DFT results

Crystal & System & Theory & Remark & Potential energy (relative to the slab at rest and the projectile far away) [eV] \\
\hline
uncovered W(100) substrate & one impact of a neutral 15 eV He atom, incident along the normal, on a line that passes 0.53 Å from W at the top and 1.73 Å from W 1.5 Å below the top, slab at 0 K, at the moment of the greatest force on the projectile & r2SCAN+rVV10 on r2SCAN geometries & not checked against measurements; one trajectory, not a mean & 12.06 \\
(0001) face of graphite & one impact of a neutral 14 eV Ar atom, angle to normal: 45°, impact parameters: 1.42 Å and 0.43 Å (two top-layer C atoms), slab temperature: 0 K, time: at max. force on projectile & r2SCAN+rVV10 on r2SCAN geometries & not checked against measurements; one trajectory, not a mean & 4.14 \\
bare Si(100) p(2x2) slab with tilted dimers & one impact of a neutral 50 eV Ar atom, incident along the normal, aimed at a point 0.1 Å from the middle of the widest gap between the top atoms, on a line that passes 2.00 Å from Si 1.4 Å below the top and 0.10 Å from Si 2.7 Å below the top, slab at 0 K, at the moment of the greatest force on the projectile & r2SCAN & not checked against measurements; one trajectory, not a mean & 24.20 \\
uncovered Pt(111) substrate & one impact of a neutral 4 eV Xe atom, angle to normal: 45°, impact parameters: 0.92 Å and 1.05 Å (two top-layer Pt atoms), slab temperature: 0 K, time: at max. force on projectile & PBEsol on r2SCAN geometries & not checked against measurements; one trajectory, not a mean & 1.50 \\
fluorinated m-HfO$_2$(-111) slab with F coverage of 18.3 nm⁻² & one impact of a neutral 5 eV H atom, incident along the normal, aimed at a point 0.1 Å from the highest Hf atom, on a line that passes 0.54 Å from F 1.8 Å above the top and 0.10 Å from Hf at the top, slab at 0 K, at the moment of the greatest force on the projectile & RPBE on r2SCAN geometries & not checked against measurements; one trajectory, not a mean & 3.15 \\
uncovered Mo(110) substrate & one impact of a neutral 5 eV Cl atom, θ$_i$ = 0° from the normal, aim point 0.1 Å off the topmost Mo, impact parameter b = 0.10 Å (top Mo) and 1.47 Å (Mo, 2.1 Å deep), T$_{slab}$ = 0 K, at peak projectile force F$_{max}$ & r2SCAN & not checked against measurements; one trajectory, not a mean & 3.47 \\
single layer of MoS$_2$ & one impact of a neutral 35 eV Ar atom, incident along the normal, aimed at a point 0.1 Å from the middle of the widest gap between the top atoms, on a line that passes 1.73 Å from S at the top and 1.87 Å from S at the top, slab at 0 K, at the moment of the greatest force on the projectile & r2SCAN+rVV10 on r2SCAN geometries & not checked against measurements; one trajectory, not a mean & 11.72 \\